First-principles data

We ran r²SCAN on CoIrZnAl in F4̄3m, no. 216 and found that its modulus of the Co atomic spin moment with SO coupling is 1.23 μ_B. When FePdPtAg in P4mm is calculated with r²SCAN, the modulus of the Fe atomic spin moment with SO coupling is 3.42 μ_B, the modulus of the Pd atomic spin moment with SO coupling is 0.29 μ_B, the modulus of the Pt atomic spin moment with SO coupling is 0.35 μ_B and the net spin moment with SOC is 3.95 μB per formula unit.